At the DFT-r2SCAN level, YInO3 [Pnma] shows an electronic dielectric permittivity ε_el (r2SCAN meta-GGA) of 4.22.
According to DFT-r2SCAN, Sc4Zr3O12 [P-1] has an electronic dielectric permittivity ε_el (r2SCAN meta-GGA) of 4.60.